Calculated properties

Compound & Symmetry & System & Theory & Remark & Result & experiment \\
\hline
LuTi2Ga4 & I4/mmm & +3.6% uniaxial strain along [001] & r²SCAN+D3(BJ)-ATM & - & density of states within about 0.2 eV of the Fermi energy 0.754 states/eV per atom; strain energy 9.747 meV/atom; tension-positive uniaxial stress 5.080 GPa & - \\
As2NaRbZn2 & P-3m1 & - & GGA-PBEsol & - & atomic volume 24.4 Å³ per atom & - \\
Ge2HfO8Si & I-4m2 & - & HSE & - & calculated direct band gap 3.582 eV & - \\
Br4CrLi & I-4 & - & GGA-PBEsol & - & net magnetization 0.00 μB/atom & - \\
NbS2 & R-3m & (0001)-plane biaxial strain: -0.5% & HSE06+D3(BJ) & - & atomic volume 18.2 Å³ per atom & - \\
Hg3Mg3S4Se2 & Cm & - & HSE & - & enthalpy of formation -0.87 eV/atom & - \\
β-NV2 & P-31m & - & r²SCAN & - & enthalpy of formation -1.10 eV/atom & formation enthalpy -264.5 kJ/mol (298 K) \\
AgAl & Cmcm & - & r²SCAN & - & density of states within about 0.2 eV of the Fermi energy 0.231 states/eV per atom; direction-averaged Drude plasma frequency 7.745 eV; product of resistivity and electron mean free path, averaged over directions 10.56 10⁻¹⁶ Ω m² & - \\
Ta2WMo & Fm-3m & - & MS2 & - & calculated band gap 0.00 eV & - \\
Al3Ga5Sb8 & P3m1 & - & GGA-PBEsol & without LO-TO splitting & highest optical phonon frequency at Γ 324 1/cm & - \\
Si7Sn & P-4m2 & (001)-plane biaxial strain: +0.5% & r²SCAN & - & lattice parameter along the a axis 3.959 Å; unit-cell edge length c 11.15 Å; mass density 2.997 g cm⁻³; mean nearest-neighbor separation 2.400 Å; min. Sn–1NN distance 2.547 Å; longest Sn bond length in the first coordination shell 2.547 Å & - \\
BaRh6Si4 & P-6m2 & - & r²SCAN & - & electrical resistivity at 300 K 28.6 μΩ cm & - \\
AgBiCl6Rb2 & Fm-3m & - & DFT-LDA & - & hole effective mass (harmonic mean over directions) 0.384 m0 & - \\
Al4AsBi2Sb & P2/m & under an applied pressure of 1 GPa & r²SCAN & - & atomic volume 23.1 Å³ per atom & - \\
GaHf4In & C2/m & - & vdW-DF3-opt1 & - & atomic volume 20.2 Å³ per atom & - \\
BeMgS4Zn2 & P-42m & (100)-plane biaxial strain: -0.5% & HSE & - & calculated band gap 4.13 eV & - \\